Q: What does DFT (r2SCAN) give for Be replacing Al (site 1 of 2) in D022 NbAl₃ (16.7% Be doping)?
A: The lattice constant a is 3.762 Å, the lattice constant c is 8.582 Å, the mean distance from the doped site to its 12 nearest neighbours is 2.784 Å and the change in volume per atom is -3.681 %.

Task: estimate the r2SCAN+SOC result for a (100)-oriented Ba₂CuN₂ surface (space group No. 139) (6.0 Å slab).
Answer: work function 2.68 eV

Task: estimate the r2SCAN+SOC result for a neutral Ru-on-La antisite defect in La₂RuPd (space group No. 225) (32-atom supercell, referenced to the pure elements) (remark: doubtful).
Answer: defect formation energy 2.46 eV

Task: estimate the hybrid DFT (HSE06) result for a (101̄0)-oriented La₃Pd₂CuIn₃ surface (space group No. 189) (19.7 Å slab).
Answer: density of states within about 0.2 eV of the Fermi level 0.570 states/eV per atom